First-principles data

PBEsol run on GaAl4As2Sb3 (space group R3m) finished: bulk modulus = 59 GPa
MEAM (force field) run on TiNi2 (space group P63/mmc) finished: bulk modulus = 158 GPa
MACE-MPA-0+D3(BJ) (machine-learned potential) run on BaSiTe3 (space group P-1) finished: bulk modulus = 25 GPa
PET-OMAD-S (machine-learned potential) run on Cd4ZnHgS3Te3 (space group Cm) finished: bulk modulus = 49 GPa
PBEsol run on ThZr2O6 (space group C2/m) finished: bulk modulus = 141 GPa
r²SCAN run on Cs2K4IBr5 (space group Cmmm) finished: bulk modulus = 13 GPa
PBEsol run on RbCdIrCl6 (space group P312) finished: bulk modulus = 18 GPa
PBEsol run on Ni8SnAs2 (space group P-1) finished: bulk modulus = 189 GPa
PBEsol run on Sc5Se4S (space group I4/m) finished: bulk modulus = 91 GPa
PET-MAD-S 1.6 (machine-learned potential) run on KBaSb (space group F-43m) finished: bulk modulus = 20 GPa
PBEsol run on Ti3Au4 (space group I4/mmm) finished: bulk modulus = 169 GPa
PET-OMat-S (machine-learned potential) run on TaMoNiAl (space group F-43m) finished: bulk modulus = 184 GPa
PET-OMAD-S (machine-learned potential) run on GeSi7C7Sn (space group R3m) finished: bulk modulus = 169 GPa
PET-MAD-S 1.6 (machine-learned potential) run on Cd2Zn2Hg2S3Se3 (space group Cm) finished: bulk modulus = 56 GPa
PET-OMat-S (machine-learned potential) run on MnPdPt4 (space group C2/m) (remark: not the ground state) finished: bulk modulus = 146 GPa
PET-OMat-S+D3(BJ) (machine-learned potential) run on Cs4Na2Li2TeSe3 (space group Fmm2) finished: bulk modulus = 20 GPa
r²SCAN run on BeCd3TeSe3 (space group R3m) finished: bulk modulus = 54 GPa
SevenNet-l3i5 (machine-learned potential) run on AcLaTl2Te3Se (space group Pm) finished: bulk modulus = 24 GPa
MACE-MPA-0 (machine-learned potential) run on Ag2Sn2SiGeSe8 (space group C2) finished: bulk modulus = 17 GPa
MACE-MPA-0 (machine-learned potential) run on Ni10AlGaAs2 (space group I4/mmm) finished: bulk modulus = 166 GPa
PBEsol run on Ti2WAl (space group P4/mmm) finished: bulk modulus = 153 GPa
Stillinger-Weber (force field) run on Cd4Zn6TeS3Se6 (space group Pm) finished: bulk modulus = 67 GPa
r²SCAN run on LaYMg4Cd2 (space group P4/mmm) finished: bulk modulus = 45 GPa
PBEsol run on Ca3Bi3As2PSe2S (space group P1) finished: bulk modulus = 56 GPa